formula	system	theory	remark	result
Si0.5Ge0.5(100) terminated with OH on the Si atom and H on the Ge atom of every dimer, on alternate sides of the row	tetrakis(dimethylamido)hafnium adsorbed on a full inhibitor layer of (dimethylamino)trimethylsilane (bound by SiMe3(NMe2) + H* → SiC3H9* + C2H7N; 3.3 per nm²), less one molecule per cell,, in-plane cell area 1.22 nm²	r²SCAN+rVV10	one random arrangement of the alloy	shortest N–H distance between the molecule and the surface (N in the molecule, H in the surface) 1.84 Å; height of the precursor's Hf relative to the undisturbed layer's topmost non-H atom 1.1 Å
a-Si3N4 slab terminated by NH2 (4.3 nm⁻²) and NH (4.3 nm⁻²)	tetrakis(dimethylamido)hafnium adsorbed on a full inhibitor layer of phenol (bound by phenol → C6H5O* + H*; 1.7 per nm²), less one molecule per cell,, in-plane cell area 1.16 nm²	r²SCAN+rVV10	one patch of a glass that a learned potential made; the slab has a lower form	shortest N–H distance between the molecule and the surface (N in the molecule, H in the surface) 2.07 Å; shortest Hf–N distance between the molecule and the surface (Hf in the molecule, N in the surface) 2.59 Å; height of the precursor's Hf relative to the undisturbed layer's topmost non-H atom -1.1 Å; adsorbate net charge from Bader analysis -0.01 e